First-principles data

GGA-PBEsol run on Pb6S5Se (P-6m2) finished: lowest zone-center optical phonon frequency (negative if imaginary) = 22.19 cm⁻¹
GGA-PBE run on rubidium aluminate (RbAlO2) (Fd-3m), on the lattice of KAlO2 finished: calculated minimum direct band gap = 3.589 eV
PBE+D3(BJ) run on MoW2TaS8 (P3m1), +3% uniaxial strain along [1-100], other dimensions held finished: calculated band gap = 0.00 eV
GGA-PBE run on MgLiP (P-62m) finished: volume per atom = 15.9 Å3/atom
HSE run on Ge3Si (R3m) finished: calculated band gap = 0.90 eV
r2SCAN+rVV10 run on 1T-platinum ditelluride finished: elastic modulus C13 = 32.48 GPa, elastic modulus C33 = 46.45 GPa, elastic modulus C44 = 30.03 GPa, ν (Hill average) = 0.246
GGA-PBE run on Ba2HfZrO6 (P4/mmm), -0.8% biaxial strain in the (110) plane finished: electron effective mass = 0.51 m_e
r²SCAN run on CoTl2RbO3 (Pmmn) finished: largest atomic spin magnetic moment = 2.780 μ_B